DFT results

With DFT (r2SCAN), we obtain for Hf$_4$ScN$_4$ (space group I4/m) a N(E) within ~0.4 eV of E$_F$ of 0.331 states/eV per atom. Calculations on a 2D slab of MoTaSe$_4$ with MS0 yield a N(E) within ~0.4 eV of E$_F$ of 0.488 states/eV per atom. Calculations on substitutional Si on the Co site ($\mathrm{Si_{Co}}$) in cubic Laves phase Co$_2$Nb (1 of 16 replaced) with DFT-LDA yield a N(E) within ~0.4 eV of E$_F$ of 1.452 states/eV per atom. With r2SCAN+rVV10, we obtain for a neutral Rh antisite on the Ni site ($\mathrm{Rh_{Ni}}$) (next to 4 Nb, 4 Ni and 4 Rh) in Ni$_3$Rh$_3$Nb$_2$ (space group Pmmm) (simulation box of 32 atoms) a N(E) within ~0.4 eV of E$_F$ of 0.612 states/eV per atom. Calculations on AlY$_3$Mg$_2$ (space group P$\bar{3}$m1) with optB88-vdW yield a N(E) within ~0.4 eV of E$_F$ of 0.886 states/eV per atom. With TM, we obtain for ZnRh$_3$La$_2$P$_4$ (space group P$\bar{4}$m2) a N(E) within ~0.4 eV of E$_F$ of 0.378 states/eV per atom. Calculations on substitutional Nb on the Hf site ($\mathrm{Nb_{Hf}}$) in HfScTe$_4$ (space group P2/m) (1 of 4 replaced) with HSE06+D3(BJ) yield a N(E) within ~0.4 eV of E$_F$ of 0.255 states/eV per atom. With WC, we obtain for a neutral Ni vacancy defect ($\mathrm{Vac_{Ni}}$) (11-fold site) in Ni$_4$PdLa (space group Cmmm) (simulation box of 36 atoms) a N(E) within ~0.4 eV of E$_F$ of 1.256 states/eV per atom, a spin polarisation in the vicinity of the Fermi level of -29.32 %, a total spin moment per cell of 6.558 μB and a largest local spin magnetic moment μ$_{spin}$ of 0.314 μB. With DFT (PBEsol), we obtain for Al$_8$Nb (space group C2/m) (middle dopant pair) a N(E) within ~0.4 eV of E$_F$ of 0.431 states/eV per atom. With DFT-LDA, we obtain for HfZrTiTe6 (space group Cm) a N(E) within ~0.4 eV of E$_F$ of 0.431 states/eV per atom. Calculations on substitutional Ca on the Mg site ($\mathrm{Ca_{Mg}}$) in Ni$_2$Sc$_3$Mg (space group P4/mmm) (25% Ca substitution) with SCAN+rVV10 yield a N(E) within ~0.4 eV of E$_F$ of 0.748 states/eV per atom. Calculations on substitutional Pb on the In site ($\mathrm{Pb_{In}}$) in In$_2$Rh$_3$Mg (space group P$\bar{3}$m1) (1 of 12 replaced) with DFT (r2SCAN) yield a N(E) within ~0.4 eV of E$_F$ of 0.265 states/eV per atom. With TM, we obtain for a neutral Zr vacancy defect ($\mathrm{Vac_{Zr}}$) in ZrSc$_2$YSb$_2$ (space group I4mm) (simulation box of 30 atoms) a N(E) within ~0.4 eV of E$_F$ of 1.068 states/eV per atom. With DFT (r2SCAN), we obtain for Sn substituting for Al in Co4PtNiAl2 (space group C2/m) (1 in 8) a N(E) within ~0.4 eV of E$_F$ of 0.776 states/eV per atom, a spin polarisation in the vicinity of the Fermi level of -58.35 %, a total spin moment per cell of 26.55 μB and a largest local spin magnetic moment μ$_{spin}$ of 1.705 μB. Calculations on Ru$_4$NbTa$_3$ (space group I4/mmm) with DFT (r2SCAN) yield a N(E) within ~0.4 eV of E$_F$ of 0.959 states/eV per atom. Calculations on a neutral Nb interstitial in HfNb5C4 (space group P-1) (30-atom cell) with r2SCAN-L yield a N(E) within ~0.4 eV of E$_F$ of 0.428 states/eV per atom.